DFT results

* YSb3Te6 [#11]: r²SCAN+rVV10 mean Bader basin volume (Y) 16.7 Å³, mean Bader basin volume (Sb) 26.6 Å³, mean Bader basin volume (Te) 39.4 Å³
* Ti3MnRu4 [#123]: DFT (r2SCAN) mean Bader basin volume (Ti) 9.0 Å³, mean Bader basin volume (Mn) 10.9 Å³, mean Bader basin volume (Ru) 19.1 Å³
* Mo9O25 [#7]: r²SCAN+U net magnetic moment 0.00 μB/atom
* Mg2CrF6 [#136]: r²SCAN+U mean Bader basin volume (Mg) 4.5 Å³, mean Bader basin volume (Cr) 10.2 Å³, mean Bader basin volume (F) 13.9 Å³